Simulation summary

At the r2SCAN shifted to the HSE06 gap level, AgAsO₂ (space group #5) shows a real part of the refractive index for E ∥ b at 589 nm of 1.99, a refractive index nc at 589 nm of 2.08 and a n(589 nm) for E ⊥ bc of 2.12.